compound	space group	case	functional	surface energy [J/m2]
tetragonal TiMnCo4Ge2	P4/mmm	(312) facet	r2SCAN	2.39
BaMn2Te2S	Pmmn	(101) surface	r2SCAN+rVV10	0.49